r2SCAN gives RuCuZnGa (space group F-43m) a 450 nm reflectance of 42 %, a 550 nm reflectance of 51 %, a 633 nm reflectance of 56 % and a 650 nm reflectance of 58 %.